r2SCAN run on Y2SiS (space group P4/mmm), on the lattice of Y2SiSe (remark: without LO-TO splitting) finished: highest-frequency Γ mode without LO–TO splitting = 283 cm⁻¹